reactant complex of the gas-phase oxidative addition NbHCp2 + SiH2Cl2 → NbH(SiH2Cl)Cp2Cl, multiplicity = 3
functional: ωB97X-D3(BJ)
Si–Cl distance (bond broken in the reaction): 2.05 Å
Mayer bond order of the Si–Cl bond broken in the reaction: 1.11
Nb–Si separation for the bond created by the reaction: 3.98 Å
Nb-Si MBO (bond formed on reaction): 0.07
Nb–Cl separation for the bond created by the reaction: 3.77 Å
Nb-Cl MBO (bond formed on reaction): 0.04

first-order saddle point on the gas-phase protolysis pathway from SiCl3OCH3 + CH3OH to SiCl2(OCH3)2 + HCl, on the singlet surface
functional: ωB97X-D3(BJ)
length of the Si-Cl bond being cleaved: 2.56 Å
Si-Cl Mayer bond order (breaking bond): 0.53
length of the H-O bond being cleaved: 1.04 Å
H-O Mayer bond order (breaking bond): 0.69
distance between the Si and O atoms of the bond being made: 1.78 Å
Mayer bond order of the developing silicon–oxygen bond: 0.80

gas-phase proton-transfer reaction SiCl3I + HI → SiCl2I2 + HCl
functional: ωB97X-D3(BJ)
Si–Cl interatomic distance for the bond that reacts in the first reactant: 2.02 Å
Mayer bond order of the first reactant's reacting silicon–chlorine bond: 1.25
first reactant's Hirshfeld charge on silicon: 0.29 e
R_H–I (reacting bond in reactant 2): 1.61 Å
MBO of the reacting H–I bond in reactant 2: 0.99

reactant complex of the gas-phase oxidative addition NbCp(CO)3 + SiH2Cl2 → Nb(SiH2Cl)CpCl(CO)3, spin singlet
functional: ωB97X-D3(BJ)
Si–Cl distance (bond broken in the reaction): 2.09 Å
Mayer bond order of the Si–Cl bond broken in the reaction: 1.09
Nb–Si separation for the bond created by the reaction: 2.59 Å
Nb-Si MBO (bond formed on reaction): 0.71
Nb–Cl separation for the bond created by the reaction: 3.85 Å
Nb-Cl MBO (bond formed on reaction): 0.03

intermediate in the gas-phase exchange of ligands between YCl3 and SiH2Cl2 to give YHCl2 and SiHCl3, singlet state, old and new bonds both present
functional: ωB97X-D3(BJ)
Si–Cl separation for the bond created by the reaction: 2.21 Å
Si-Cl MBO (bond formed on reaction): 0.83

gas-phase conversion of RhCl3 to Rh(SiCl3)Cl2 via silylation by Si2Cl6 with release of SiCl4
functional: ωB97X-D3(BJ)
Si-Cl distance (new bond, second product): 2.02 Å
Mayer bond order of the new Si-Cl bond in the second product: 1.25
Hirshfeld charge on Si in the second product: 0.34 e

gas-phase addition RuO4 + SiCl(CH3)3 → RuO3(Si(CH3)3(O))Cl
functional: ωB97X-D3(BJ)
remark: a species has a lower, rearranged form; a ground state's spin is unsure
silicon–chlorine distance across the broken bond in the product: 3.33 Å
Mayer bond order of the broken Si-Cl bond in the product: 0.00
length of the new ruthenium–chlorine bond in the reaction product: 2.33 Å
Mayer bond index for the Ru-Cl bond formed in the product: 0.94
length of the new silicon–oxygen bond in the reaction product: 1.68 Å
Mayer bond index for the Si-O bond formed in the product: 0.92

the transition state of the gas-phase silylation MoOCl3 + Si2Cl6 → MoO(SiCl3)Cl2 + SiCl4, doublet path
functional: ωB97X-D3(BJ)
distance between the Si and Cl atoms of the bond being made: 2.33 Å
Mayer bond order of the developing silicon–chlorine bond: 0.64